Computed values

With PBEsol, we obtain for ScPb2TaO6 [I4/m, tetragonal] (at 6 GPa) an enthalpy with the Fm-3m phase taken as zero of -22.46 meV atom⁻¹.